## PdPt4 (C2/m), -1% uniaxial strain along [010]
DFT (r2SCAN) results
lattice constant a: 9.273 angstrom
cell parameter along the b axis: 2.752 angstrom
c-axis lattice parameter: 6.841 angstrom
density ρ: 19.36 g/cc
mean nearest-neighbour (NN) spacing: 2.752 angstrom
shortest Pd–X distance (X in the first shell): 2.752 angstrom

## 1T-TiS₂, +2% uniaxial strain along [0001], other dimensions held
r2SCAN+D3(BJ) results
E_strained − E_unstrained: 0.569 meV atom⁻¹
tension-positive uniaxial stress: 0.818 GPa

## hexagonal ZnTe (P6₄22), -3.6% biaxial strain in the (11-20) plane, other dimensions held
M05 results
computed energy band gap: 2.2 eV
experiment: unstrained ZnTe (F-43m): band gap 2.26 eV (bulk)

## ZnCl2, sheet, -0.75% biaxial strain in its plane
HSEsol results
computed smallest direct gap: 6.235 eV

## orthorhombic MgHg₂Zn₃Te₆ (Pmm2), at 1 GPa
DFT (r2SCAN) results
directional harmonic mean hole mass ⟨1/m_h*⟩⁻¹: 0.221 m0

## triclinic In₅SnSb₂AsTe (P1), +1% biaxial strain in the (001) plane
BEEF-vdW results
E_strained − E_unstrained: 1.157 meV atom⁻¹
mean in-plane stress (negative in compression): 0.514 GPa

## tetragonal Pu₂Rh₂In (P4/mbm), +4.5% shear strain between [110] and [001]
hybrid DFT (HSE06) results
magnetic moment per atom: 2.0 μB/atom

## orthorhombic BaNiGe₂ (Cmcm)
DFT (LDA) results
DOS near E_F (about ±0.2 eV): 0.614 states/eV per atom

## monoclinic TaWSe₅ (C2/c)
PET-OMAD-S (machine-learned potential) results
remark: without LO-TO splitting
ω_max(Γ): 308 cm-1

## orthorhombic Rb₂MnBr₄ (Fmmm), +1% uniaxial strain along [001]
optPBE-vdW results
largest single-site spin moment (m_max): 4.319 μ_B

## cubic U₃ReO₁₂ (Im3̄m), +2.25% biaxial strain in the (110) plane
DFT-PBEsol results
largest single-site spin moment (m_max): 0.123 μ_B
E_strained − E_unstrained: 10.66 meV atom⁻¹
mean in-plane stress (negative in compression): 4.327 GPa

## rhombohedral Pb₄CdSe₅ (R3̄m)
PET-MAD-S 1.6 (machine-learned potential) results
remark: without LO-TO splitting
ω_max(Γ): 165 cm-1

## monoclinic LuGaO₃ (C2/m)
SevenNet-l3i5 (machine-learned potential) results
V/N: 12 Å³/atom

## triclinic C₈H₂₄Cl₂CuN₄O₈ (P1̄)
DFT-PBEsol results
remark: doubtful: it includes the strain energy of another functional's geometry
formation energy from the elements: -0.2 eV per atom

## tetragonal Hf₆RuRh (I4/mmm)
BLYP results
formation energy from the elements: -0.4 eV per atom

## WNi3 (P63/mmc), +3.6% biaxial strain in the (11-20) plane, other dimensions held
DFT-PBEsol results
DOS near E_F (about ±0.2 eV): 0.930 states/eV per atom
E_strained − E_unstrained: 50.18 meV atom⁻¹
mean in-plane stress (negative in compression): 18.06 GPa

## Nb2MoSiGe5 (C2)
DFT-PBEsol results
DOS near E_F (about ±0.2 eV): 0.379 states/eV per atom
shear modulus (VRH average): 125.1 GPa
Hill-averaged Young's modulus: 301.4 GPa
Poisson's ratio (Voigt–Reuss–Hill average): 0.204
polycrystalline longitudinal sound velocity: 6.435 km s⁻¹
v_t (polycrystal): 3.923 km s⁻¹

## Pb2HfNbO6 (Fm-3m)
SevenNet-l3i5 (machine-learned potential) results
polycrystalline longitudinal sound velocity: 5.105 km s⁻¹
v_t (polycrystal): 2.519 km s⁻¹
Debye temperature derived from elastic moduli: 348.2 K

## orthorhombic Ni₂RhAl₅ (Imm2)
DFT (r2SCAN) results
computed energy band gap: 0.0 eV

## rhombohedral Ba₂BiAsO₆ (R3̄), on the lattice of Ba2BiSbO6
DFT-PBEsol results
shear modulus (VRH average): 44.36 GPa
Hill-averaged Young's modulus: 114.7 GPa
elastic stiffness c11: 144.0 GPa
elastic stiffness c12: 60.80 GPa
elastic stiffness c13: 65.16 GPa

## fcc Ar (Fm-3m)
TASK results
remark: doubtful
directional harmonic mean hole mass ⟨1/m_h*⟩⁻¹: 4.316 m0

## TiNb3Co7Cu (R3m), -4.5% uniaxial strain along [11-20], other dimensions held
DFT (r2SCAN) results
remark: doubtful
E_strained − E_unstrained: 35.44 meV atom⁻¹

## tetragonal Nb₅WCo₄ (P4/mmm), -0.75% uniaxial strain along [001]
hybrid DFT (HSE06) results
computed energy band gap: 0.0 eV

## tetragonal Pb₂ZnSnTe₄ (P4/mmm)
SOGGA results
computed energy band gap: 0.0 eV

## tetragonal MnCo₂Pd₉ (P4/mmm)
HSE03 results
DOS near E_F (about ±0.4 eV): 0.528 states/eV per atom
spin polarisation of the electronic states near the Fermi level: -49.95 %
largest single-site spin moment (m_max): 4.442 μ_B

## pyrite-type GeN2 (Pa-3)
DFT (r2SCAN) results
photon energy at which the absorption coefficient reaches 10 μm⁻¹: 3.970 eV
optical reflectance for 589 nm light: 20.40 %
refractive index n (λ = 589 nm): 2.648
absorption index k at 589 nm: 0.000
refractive index n (λ = 193 nm): 3.293
absorption index k at 193 nm: 1.514

## lapieite (CuNiSbS₃)
DFT (r2SCAN) results
computed energy band gap: 0.5 eV

## cubic InNiSb (F4̄3m)
DFT (LDA) results
K_0: 106 GPa

## wurtzite BP
DFT-PBEsol results
electron effective mass m*: 0.34 m0
experiment: BP (zincblende, F-43m): electron mass 0.67 m_e (300 K)

## monoclinic Ir₂As₃N (P2₁)
DFT (r2SCAN) results
electron effective mass m*: 0.36 m0

## cubic ordered Hf₀.₅Ti₀.₅Cl₃ (Fm3̄m)
DFT (r2SCAN) results
V/N: 30 Å³/atom

## tetragonal CrPt₉Ag₂ (P4/mmm)
hybrid DFT (HSE06) results
remark: doubtful: it includes the strain energy of another functional's geometry
formation energy from the elements: -0.1 eV per atom